When Cu₃MoTi₃ [#160] (at 4.5 GPa) is calculated with GGA-PBEsol, the atomic volume is 13.8 Å³ per atom. When K2Na2PoSe [P4/nmm] is calculated with r²SCAN, the reciprocal of the direction-averaged inverse hole effective mass is 0.698 m_e. When Cu₂Pd₂Sn [#12] (+1% biaxial strain in the (001) plane) is calculated with WC+SOC, the calculated bandgap energy is 0.00 eV. We ran GFN1-xTB (tight binding) on Pt₃S₄Se₄Sn [#156] and found that its density of electronic states g(E) within roughly 0.4 eV on either side of the Fermi level is 0.450 states/eV per atom.